{"formula": "As vacancy near the Al₂O₃/In₀.₅Ga₀.₅As(001) interface with As termination", "case": "3.8 Å into the In0.5Ga0.5As from interface 1, the upper As-terminated (001) face of In0.5Ga0.5As against Al2O3, at a site bonded to 2 Ga + 2 In", "xc": "TASK", "remark": "one site in one model; shallow levels aren't counted; the defect moves or rebonds away from this site; includes a wider rearrangement of the stack", "stable charge state at the VBM of In₀.₅Ga₀.₅As [e]": 1, "thermodynamically stable charge state at E_F = E_CBM in In₀.₅Ga₀.₅As [e]": -3}